formula & space group & method & result \\
\hline
hexagonal MoO$_3$ & P6/mmm & PET-OMAD-S (machine-learned potential) & maximum zone-centre phonon frequency ω$_{max}$ of the modelled cell 907.8 cm⁻¹ \\
trigonal ordered Si$_{0.75}$Ge$_{0.25}$O$_2$ & P3 & PBEsol & maximum zone-centre phonon frequency ω$_{max}$ of the modelled cell 1203 cm⁻¹ \\
tetragonal Cd$_3$F$_2$Cl$_4$ & I4/mmm & SevenNet-0 (machine-learned potential) & maximum zone-centre phonon frequency ω$_{max}$ of the modelled cell 432.9 cm⁻¹ \\
cubic B$_4$Sb$_3$P & P$\bar{4}$3m & PBEsol & maximum zone-centre phonon frequency ω$_{max}$ of the modelled cell 666.4 cm⁻¹; E$_{mix}$ (ref. BP and BSb, both F$\bar{4}$3m) 87.97 meV atom⁻¹ \\